DFT results

Al2NiTi (space group Fm-3m, No. 225) (at 4.5 gigapascals) was studied in CHGNet 0.3.0 (machine-learned potential), where its volume equals 13.5 Å3/atom.

Within GW (G0W0@PBE), Al2SeS (space group P-6m2, No. 187) ((0001) biaxial strain, ε = +1.6%) is found to have a calculated electronic band gap of 2.04 eV.

Within PBE, SiGe7 (space group P3m1) is found to have a G_VRH of 47.21 GPa, a Young's modulus (Voigt–Reuss–Hill average) of 113.2 GPa, an elastic modulus C11 of 131.2 GPa, an elastic modulus C12 of 33.60 GPa, an elastic modulus C13 of 22.63 GPa and an elastic modulus C33 of 143.0 GPa.

Within PBE, InPN2 (space group P3m1, No. 156) is found to have a calculated electronic band gap of 0.00 eV.

Within PBEsol, Ti3SrBa2O9 (space group Cmmm, No. 65) ((001) biaxial strain, ε = +1.5%) (remark: doubtful) is found to have a directionally averaged hole effective mass (harmonic mean) of 1.155 m₀.

PdCo (space group P-6m2, No. 187) was studied in r2SCAN (remark: doubtful: it includes the strain energy of another functional's geometry), where its ΔH_f equals 0.09 eV/atom.

GaAlSb2 (space group P3m1, No. 156) was studied in PBEsol (remark: without LO-TO splitting), where its maximum zone-center phonon frequency (no LO-TO splitting) equals 316 cm^-1.

Within LAK, InCuGdO4 (space group I4mm, No. 107) is found to have a net magnetization of 1.01 Bohr magnetons per atom.